First-principles data

Calculations on AlB2P2As (I-4m2) (-1% biaxial strain in the (001) plane) with GW (G₀W₀@r²SCAN) yield a theoretical band gap of 1.3 eV.